Simulation summary

an N vacancy with added O near the interface of Si3N4 on the polar faces of Al0.25Ga0.75N (1.2 Å into the amorphous Si3N4 from interface 1, the metal face, (0001), of Al0.25Ga0.75N against Si3N4) was studied in DFT-r2SCAN (remark: one site in one model; not checked against measurements), where its final-minus-initial energy of the passivation reaction, exchanging atoms with molecular O2, at EF = Ev + Eg/2 of Al0.25Ga0.75N equals -6.09 eV and its passivation reaction energy (negative if exothermic) from H2O, releasing H2 (Fermi level at mid-gap of Al0.25Ga0.75N) equals -3.60 eV.
Within HISS, a Si dangling bond (backed by three Si, a centre of the Pb family) with added O near the interface of SiO2 on (001)-oriented Si (structure model 3) (0.9 Å deep in Si, measured from interface 1) (remark: one site in one model; the site was built around H, so may be tight; a lower structure may be missing; the passivant also bonds to other atoms; includes a wider rearrangement of the stack; its rebonding leaves an atom further out short of a bond; not checked against measurements) is found to have a passivation reaction energy ΔEr (products minus reactants, O2 molecules as the atom reservoir, EF at mid-gap of Si) of -4.98 eV and a passivation energy ΔE_pass with H2O as precursor and H2 as by-product (negative = exothermic), EF at midgap of Si of -2.22 eV.